Computed values

Task: estimate the HSE06 result for Cr substituting for Al in InAlP2 (P-4m2, #115).
Answer: distance from the Cr atom to its nearest neighbour, P (charge +1) 2.34 Å, displacement of the Cr atom from the lattice site (charge +1) 0.01 Å, distance from the Cr atom to its nearest neighbour, P (charge 0) 2.39 Å, displacement of the Cr atom from the lattice site (charge 0) 0.13 Å, distance from the Cr atom to its nearest neighbour, P (charge -1) 2.44 Å and displacement of the Cr atom from the lattice site (charge -1) 0.01 Å

Q: What does rev-vdW-DF2 give for the reaction Ni(s) + H2O2(g) → NiO(s) + H2O(g) (remark: not checked against measurements)?
A: The electronic reaction energy is -2.51 eV, the reaction free energy with each gas at 1 bar (200 °C) is -2.45 eV, the reaction free energy with each gas at 1 bar (300 °C) is -2.43 eV and the reaction free energy with each gas at 1 bar (400 °C) is -2.41 eV.

Task: estimate the r2SCAN result for As substituting for O in baddeleyite (zirconia) (4-fold Zr-coordinated O site, mean distance 2.21 Å, total magnetic moment 0 μB for q = +3 and 1 μB for q = +2, metastable configuration for q = +2) (remark: it has rearranged away from the named sites; one charge is never the lowest (negative U); the host also self-traps holes; such energies were too low in their lab check).
Answer: vertical emission energy if radiative (hole capture at charge +2) 2.83 eV

Q: What does G0W0@ωB97X-D3(BJ)//ωB97X-D3(BJ) give for gaseous WF(NH2) (name: amidofluorotungsten) (remark: not checked against measurements; a ground state's spin is unsure)?
A: The binding energy of occupied level 7 (counted from the highest, with levels of like energy grouped) is 16.4 eV, the binding energy of occupied level 8 (counted from the highest, with levels of like energy grouped) is 17.9 eV, the binding energy of occupied level 9 (counted from the highest, with levels of like energy grouped) is 27.2 eV and the binding energy of occupied level 10 (counted from the highest, with levels of like energy grouped) is 35.8 eV.

Task: estimate the PBEsol on r2SCAN geometries result for vacancy-mediated migration of Cd in tungsten (Im-3m, #229) (substitutional on the W site, paired with V_W) (remark: not checked against measurements).
Answer: migration barrier (in all three dimensions) 1.95 eV, top of the highest hop in which the guest moves (above the lowest guest-vacancy pair) 0.47 eV and solute-vacancy binding energy (positive if they attract) 0.64 eV

Task: estimate the PBEsol on r2SCAN geometries result for vacancy-mediated migration of Sn in nickel disilicide (Fm-3m, #225) (substitutional on the Si site, paired with V_Si) (remark: not checked against measurements; an upper bound; activation energies built on it missed their lab check).
Answer: migration barrier (in all three dimensions) 1.35 eV and top of the highest hop in which the guest moves (above the lowest guest-vacancy pair) 0.67 eV

Q: What does HSE06 give for C interstitial near the interface of SiO2 on the (0001) and (000-1) faces of 4H-SiC, model 3 (0.6 Å into the amorphous SiO2 from interface 2, the C face, (000-1), of 4H-SiC against SiO2, bonded to 1 C + 1 O at charge +2, bonded to 1 C + 1 H + 2 Si at charge -2) (remark: one site in one model; includes a wider rearrangement of the stack; the defect moves or rebonds away from this site; not converged with the cell's size; this method missed its lab check)?
A: The transition level above valence band of amorphous SiO2 (+1/0) is 3.48 eV and the transition level below conduction band of amorphous SiO2 (+1/0) is 4.00 eV.

Task: estimate the r2SCAN+rVV10 result for ZrO2 in the tetragonal P42/nmc structure with Al replacing 12.5% of the cations, charge-balanced by vacancies on 3.12% of the O sites (epitaxially strained to the (001) plane of the polar phase at -2% biaxial strain, in its own lowest-energy orientation, single Zr28Al4O62 SQS) (remark: the tetragonal cell is distorted, and is tetragonal only on average).
Answer: mean Bader charge of Al 2.58 e, mean Bader charge of Zr 2.68 e and mean Bader charge of O -1.38 e

Q: What does rev-vdW-DF2 give for 2L MoSSe (SMoSe–SeMoS, AbA BcB stacking) (P = 8 GPa along the layer normal, ABC notation starting at the bottom, uppercase for anion sites) (remark: not checked against measurements; sensitive to the choice of valence shells)?
A: The interlayer spacing between the facing atomic planes is 2.692 Å.

Task: estimate the ωB97X-D3(BJ) result for gaseous TaO(OH)(OtBu)2 (name: bis(tert-butoxo)(hydroxo)oxotantalum).
Answer: shortest Ta-O distance (center to ligand) 1.728 Å, longest Ta-O distance (center to ligand) 1.923 Å, smallest O-Ta-O angle 109 degrees and largest O-Ta-O angle 110 degrees

Task: estimate the r2SCAN on HSE06 geometries result for Se on O's site in monoclinic HfO2 (P21/c) (charge +1, spin 1/2, on the O site with 3 Hf at a mean 2.08 Å, about C1 symmetry, nucleus: O with 4 Hf at 2.17 to 2.27 Å, 2.81 Å from the atom with the most spin) (remark: this charge is never the stable one; in a test radical the isotropic part was over 25% off the all-electron value).
Answer: isotropic ¹⁷O hyperfine coupling a -29.1 MHz and axial ¹⁷O hyperfine coupling b (A∥ = a + 2b) -10.0 MHz

Q: What does r2SCAN give for an In atom (bonded to 5 O; 3.74 Å from the defect) at interstitial H (charge -1; as a hydroxyl; nearest metals Zn at 2.4 Å, Zn at 2.5 Å, In at 2.7 Å, In at 2.9 Å and In at 3.0 Å) in amorphous 2:1:2 indium-gallium-zinc oxide (remark: not checked against measurements; a learned potential made the glass; it may ionize in a larger cell; metals trap two of the electrons, and in HSE06 such forms are almost never as stable as charge +1; includes a lasting rearrangement of the glass; without the cell's charged background, about 0.2 eV higher per unit of positive charge; with the core hole its sign may differ)?
A: The initial-state In 1s binding-energy shift (relative to its element's mean in the defect-free film) is -0.05 eV and the initial-state In 1s binding-energy shift (relative to the same atom without the defect) is -0.15 eV.

Q: What does PBE0-D3(BJ)//ωB97X-D3(BJ) give for the complex of HfH3F with SiH3F formed when HfH2F2 and SiH4 exchange ligands in the gas phase (multiplicity = 1) (remark: not checked against measurements)?
A: The enthalpy at 298 K relative to the separated reactants is 79.0 kJ/mol.

Q: What does HSE06 ΔSCF on r2SCAN geometries give for O substituting for S paired with W substituting for Mo in 2H-molybdenum disulfide (P6_3/mmc, #194) (2H polytype, at the measured lattice, charge 0, atom: O with 1 W at 2.05 Å and 2 Mo at 2.08 Å, part of the defect) (remark: such values missed their lab check)?
A: The core-level O 1s binding-energy shift (relative to O on S's site at charge 0) is 0.13 eV.

Task: estimate the HSE06 result for La substituting for Al paired with a vacancy on the O sublattice in sapphire (alumina) (spin-polarized, total moment 1 μB at charge state -1 and 0 μB at charge state -2) (remark: the spin is unsure; such values missed their lab check).
Answer: relaxation energy (charge -1, from the geometry of charge -2) 1.17 eV, Huang Rhys factor (charge -1, from the geometry of charge -2) 19, effective phonon energy (charge -1, along the -1/-2 configuration coordinate) 50 meV, relaxation energy (charge -2, from the geometry of charge -1) 1.11 eV, Huang Rhys factor (charge -2, from the geometry of charge -1) 19 and effective phonon energy (charge -2, along the -1/-2 configuration coordinate) 47 meV

Q: What does HSE06 ΔSCF on r2SCAN+rVV10 geometries give for an I atom (bonded to Si of the surface) of reacted SiH2I2 (split into FH2ISi (with F from the slab, with no bond to the surface) and I (on Si)) on (2×1)-reconstructed Si(100) surface with each dimer atom capped by one F (adsorbed at an areal density of 0.85/nm²) (remark: its lab check passed, but had no case like this; other products may be lower)?
A: The core-level I 3d5/2 binding energy (from the vacuum level of the adsorbate-free surface, calibrated to one measured line) is 625.79 eV.